crystal; case; functional; remark; energy per atom relative to the bulk metal [eV]; binding energy per atom against free atoms (positive if bound) [eV]
2-atom Al nanocluster on the (101) face of α-cristobalite SiO2 carrying 2.4 Me3SiO groups/nm² and 2.4 OH groups/nm²; lowest form found, unreacted with the surface; rev-vdW-DF2; "the same calculation in r2SCAN+rVV10 missed its lab check; may include a change of the surface itself; an atom lies within the surface"; 2.28; 1.07